CH$_2$C(O)CHNCH$_2$O on the (111) surface of copper
functional: rev-vdW-DF2
net Bader charge on the adsorbate: -1.17 e
work function change on adsorption (one adsorbate per 0.9 nm²): -1.14 eV
highest harmonic wavenumber of the adsorbate: 3167 cm-1

bare TiN(100), reaction Ru(EtCp)2 → C14H17Ru* + H* (by C-H scission, on the surface's metal atoms; Ru(EtCp)2 = bis(ethylcyclopentadienyl)ruthenium) at a full inhibitor layer of benzotriazole (bound by benzotriazole → C6H4N3* + ½ H2; 5.0 per nm²), 1.78 nm² cell
functional: optB88-vdW//r2SCAN+rVV10
remark: not checked against measurements; from a constrained structure, not a true saddle
transition-state energy (relative to the separated reactants): 4.39 eV
activation barrier (from the adsorbed state): 5.28 eV
shift of the transition-state energy by the inhibitor (inhibited less uninhibited surface, each at its best site): 4.18 eV

gas-phase reaction MoCl4 + NH3 → MoCl3(NH2) + HCl
functional: r2SCAN-D4//PBE0-D3(BJ)
remark: not checked against measurements; the saddle lies below the separated products; the barrier from the reactants' complex may be much higher
activation enthalpy at 298 K (one step, from separated reactants): 50.1 kJ/mol

amorphous Al$_2$O$_3$ surface with OH at an areal density of 7.2 nm⁻², surface Al atom (bonded to 4 O, and to F of the adsorbate; 1.5 Å below the adsorbate-free surface's top heavy atom) beside reacted ClF3 (split into ClFO (with O from the slab, with no bond to the surface) and 2 × F (on Al)), at a coverage of 0.90/nm²
functional: HSE06 ΔSCF on r2SCAN+rVV10 geometries
remark: its lab check passed, but had no case like this; one small patch, and a learned potential made the glass; the surface is metastable, as it has a lower form; its calibration, in a metal, may not carry over; other products may be lower
core-level Al 2p3/2 binding energy (from the vacuum level of the adsorbate-free surface, calibrated to one measured line): 79.87 eV